{"compound": "CaTiP2O8", "space_group": "C2/m", "method": "PBEsol", "V/N [A^3/atom]": 12.2}